crystal	space group	case	theory	refractive index n at 589 nm (below the direct band gap)	birefringence Δn at 589 nm for a photon energy below the direct gap
rhombohedral CsTaF6 (cesium hexafluorotantalate(V))	R-3	gap: own, wavelength: 589, thickness: 500	r2SCAN with independent particles and r2SCAN's gap, at 589 nm	1.56	0.014
KN3	C2/m	gap: HSE06, wavelength: 589, thickness: 500	r2SCAN with independent particles and HSE06's gap, at 589 nm	1.76	0.828
monoclinic Cd(SeCN)2 (cadmium selenocyanate)	P2_1/c	gap: HSE06, wavelength: 589, thickness: 500	r2SCAN with independent particles and HSE06's gap, at 589 nm	2.08	0.452